Calculated properties

Formula  Space group  Theory  Result
vanadium beryllium carbide (VBe4C3)  R-3m  DFT-LDA  absorption length at 30.4 nm (TDDFT) 30.7 nm; absorption length at 58.4 nm (TDDFT) 8.3 nm; TDDFT reflectance at 30.4 nm 0.60 %; TDDFT reflectance at 58.4 nm 29.8 %
gallium aluminum oxide (GaAlO3)  R-3  DFT-LDA  absorption length at 30.4 nm (TDDFT) 17.8 nm; absorption length at 58.4 nm (TDDFT) 6.1 nm; TDDFT reflectance at 30.4 nm 1.03 %; TDDFT reflectance at 58.4 nm 24.2 %
AlHS2  Pna2_1  DFT-LDA  absorption length at 30.4 nm (TDDFT) 385.2 nm; absorption length at 58.4 nm (TDDFT) 23.9 nm; TDDFT reflectance at 30.4 nm 0.18 %; TDDFT reflectance at 58.4 nm 6.6 %; optical penetration depth at 30.4 nm divided by that at 58.4 nm 16.1
SbCl3  P63/m  DFT-LDA  absorption length at 30.4 nm (TDDFT) 147.4 nm; absorption length at 58.4 nm (TDDFT) 13.7 nm; TDDFT reflectance at 30.4 nm 0.22 %; TDDFT reflectance at 58.4 nm 7.1 %; optical penetration depth at 30.4 nm divided by that at 58.4 nm 10.7
lithium gadolinium sulfide (LiGd2S3)  C2/c  DFT-LDA  absorption length at 30.4 nm (TDDFT) 25.5 nm; absorption length at 58.4 nm (TDDFT) 20.4 nm; TDDFT reflectance at 30.4 nm 0.72 %; TDDFT reflectance at 58.4 nm 2.8 %; optical penetration depth at 30.4 nm divided by that at 58.4 nm 1.3
IrBe2B2  P4/nmm  DFT-LDA  absorption length at 30.4 nm (TDDFT) 24.1 nm; absorption length at 58.4 nm (TDDFT) 7.8 nm; TDDFT reflectance at 30.4 nm 1.16 %; TDDFT reflectance at 58.4 nm 29.0 %
antifluorite lithium sulfide  Fm-3m  DFT-LDA  absorption length at 30.4 nm (TDDFT) 664.5 nm; absorption length at 58.4 nm (TDDFT) 29.5 nm; TDDFT reflectance at 30.4 nm 0.08 %; TDDFT reflectance at 58.4 nm 5.1 %; optical penetration depth at 30.4 nm divided by that at 58.4 nm 22.5
rhombohedral aluminum carbide  R-3m  r2SCAN meta-GGA  absorption length at 30.4 nm (TDDFT) 62.3 nm; absorption length at 58.4 nm (TDDFT) 25.2 nm; TDDFT reflectance at 30.4 nm 0.44 %; TDDFT reflectance at 58.4 nm 12.1 %; optical penetration depth at 30.4 nm divided by that at 58.4 nm 2.5
Tc-Ir-Pt-Be compound TcIrPtBe  P4mm  r2SCAN meta-GGA  absorption length at 30.4 nm (TDDFT) 14.6 nm; absorption length at 58.4 nm (TDDFT) 4.5 nm; TDDFT reflectance at 30.4 nm 1.11 %; TDDFT reflectance at 58.4 nm 29.9 %
platinum monoboride  P6_3/mmc  r2SCAN meta-GGA  absorption length at 30.4 nm (TDDFT) 10.2 nm; absorption length at 58.4 nm (TDDFT) 5.3 nm; TDDFT reflectance at 30.4 nm 3.28 %; TDDFT reflectance at 58.4 nm 25.4 %
V-Rh compound V3Rh  Pm-3n  DFT-LDA  absorption length at 30.4 nm (TDDFT) 14.6 nm; absorption length at 58.4 nm (TDDFT) 6.8 nm; TDDFT reflectance at 30.4 nm 0.76 %; TDDFT reflectance at 58.4 nm 19.0 %
aluminum diboride  P6/mmm  DFT-LDA  absorption length at 30.4 nm (TDDFT) 93.6 nm; absorption length at 58.4 nm (TDDFT) 11.1 nm; TDDFT reflectance at 30.4 nm 0.72 %; TDDFT reflectance at 58.4 nm 34.9 %